Compound; Space group; System; Theory; Remark; Result
SrCrNiP2; No. 119; (100) face, 3.8 Å thick film; r2SCAN; -; total magnetic moment per atom 0.60 μB/atom
ordered KPbAs0.5Sb0.5; No. 156; neutral missing Sb atom, 24 atoms per supercell; r2SCAN; -; "mean outward displacement of first-shell atoms from the defect site -0.489 Å; maximum change in position of a host atom 0.489 Å"
TiRuPtAl; No. 99; -; PET-OMat-S (machine-learned potential); -; "polycrystalline shear modulus in the Voigt-Reuss-Hill approximation 78.06 GPa; E_Hill 206.7 GPa; elastic stiffness constant C11 265.4 GPa; elastic stiffness constant C12 173.8 GPa; elastic stiffness constant C13 138.9 GPa; elastic stiffness constant C33 327.5 GPa"
MgVI4; -; neutral I on the vanadium site in a sheet, 36 atoms per supercell; r2SCAN; -; valence band maximum below the vacuum level 5.42 eV
Rb2ReCl6; Fm-3m; (111) surface, 5.7 Å film; PBEsol; not the ground state; total magnetic moment per atom 0.33 μB/atom
In2GaPAs2; Pm; neutral P-on-As antisite (site 1 of 4), 24-atom cell; r²SCAN0; -; "calculated widest gap in the density of states around EF 1.566 eV; calculated gap between the highest occupied and lowest unoccupied levels 1.566 eV"
tricalcium aluminate (Ca3Al2O6); No. 139; (101) face, 3.6 Å thick film; HISS; -; valence band maximum below the vacuum level 7.06 eV
Zr12Ag2ZnGa; No. 202; -; BEEF-vdW; -; mean atomic volume 21.3 Å3/atom
LaRhAl4Si2; No. 123; -; r2SCAN; -; "lattice parameter a 4.255 Å; lattice parameter c 8.014 Å"
Sc4IrCu2In; No. 166; neutral missing Ir atom, supercell size: 32 atoms, reference: pure elements; PBEsol; -; E_f 2.97 eV
Sn2GeSi9; No. 156; neutral missing Si atom (site 3 of 9), 48 atoms per supercell; HSE06; -; DOS within ~0.4 eV of EF 0.145 states/eV per atom
AgH3NBr; No. 11; Pb-on-Ag substitution, substitution level 1/8; revTPSS; doubtful: it includes the strain energy of another functional's geometry; substitution energy E_sub 0.28 eV
ordered CdGeP1.5As0.5; No. 5; -; PBEsol; -; heat of formation -0.08 eV atom⁻¹
Sc4PdGa3; No. 123; (110) face, 9.4 Å thick film; HSE12; doubtful: it includes the strain energy of another functional's geometry; surface energy per unit area 1.30 J m⁻²
Nb3Te; Pm-3n; Sc substituting for Nb, 1 in 24; r2SCAN; -; "lattice parameter a 5.277 Å; mean dopant-site bond length (CN = 14) 3.075 Å; relative variation of the volume per atom 0.487 %"
beta-Mn-type Pd3Ag2S; -; (001) face, 3.6 Å thick film; r2SCAN; -; "average nearest-neighbor distance ⟨dNN⟩ 2.424 Å; slab thickness d between the centres of the outermost atoms 2.819 Å; minimum interatomic distance 2.288 Å"
Au2Ag8Zn; No. 12; (001) face, 12.3 Å thick film; HSE06; doubtful: it includes the strain energy of another functional's geometry; surface energy per unit area 0.99 J m⁻²
TaW2MoS8; No. 8; neutral Mo on the W site (site 2 of 2), supercell size: 24 atoms, reference: pure elements; vdW-DF; doubtful: it includes the strain energy of another functional's geometry; E_f -0.25 eV
CaZnIn4; No. 63; (110) face, 13.0 Å thick film; HISS; doubtful: it includes the strain energy of another functional's geometry; surface energy per unit area 0.55 J m⁻²
ordered Ta0.5Nb0.5Au2; No. 65; -; PBEsol; -; mean atomic volume 16.8 Å3/atom
RhBi4; No. 125; (110) face, 6.6 Å thick film; HSE06; -; DOS within ~0.2 eV of EF 0.313 states/eV per atom
HfTe; P4/nmm; -; r2SCAN; doubtful: it includes the strain energy of another functional's geometry; heat of formation -0.78 eV atom⁻¹
Rh2CuAl8; No. 12; (010) face, 13.6 Å thick film; HSE06; doubtful: it includes the strain energy of another functional's geometry; surface energy per unit area 1.13 J m⁻²
beta-GaS; P63/mmc; Ta substituting for Ga, 1 in 16; MGGAC; -; "total magnetization of the cell 2.016 μB; maximum local spin moment 1.141 μB"